First-principles data

r2SCAN molecular dynamics run on Si(100)-(2×1), with one H on each dimer atom, then modified (H replaced by F: 5.1 per nm²), recoil ejection of SiF from the surface, kick along the outward normal to the group SiF as a whole, which has 3 Si-Si bonds to the surface and whose Si lies 1.52 Å below the highest atom, 1.18 nm² cell at 0 K, one trajectory after a recoil of 8.61 eV finished: sum of the sphere-projected local magnetic moments on the SiF at 100.3 fs = 0.12 μ_B, sum of the sphere-projected local magnetic moments on the SiF at 125.8 fs = 0.21 μ_B